First-principles data

Task: estimate the DFT-PBEsol result for the solute Mo on the (111) surface of Cu in Fm-3m (unreconstructed, with the B step (close-packed, with a triangular microfacet), on the vicinal (332) surface with terraces 11.7 Å wide, one Mo per 7.6 Å of step, with Mo in place of a top-layer Cu atom in the terrace's middle).
Answer: Δz above the unrelaxed top layer of the terrace -0.03 Å and nearest Mo–Cu separation 2.53 Å